Calculated properties

ferroelectric orthorhombic HfO2, pair made of a C dopant on an O site and a Si dopant on a Hf site, charge +4, at a 4-fold site of O, C1 symmetry, atom: the defect's Si, with 4 O, 1 C and 1 Hf as neighbours by r2SCAN => largest eigenvalue of the on-site force-constant matrix (all other atoms held fixed) 48.1 eV/Å², on-site force constant along the intermediate principal axis (all other atoms fixed) 40.1 eV/Å², self-force constant along the softest principal axis with the rest of the lattice frozen 19.5 eV/Å²